Simulation summary

When MnAu (#123) is calculated with r2SCAN, the bulk modulus is 122 GPa.
When PdCu9Au2 (P4/mmm) is calculated with r2SCAN, the bulk modulus is 165 GPa.
When perovskite PrGaO3 is calculated with r2SCAN, the bulk modulus is 183 GPa.
We ran r2SCAN on Y6Ni20P13 (#174) and found that its bulk modulus is 170 GPa.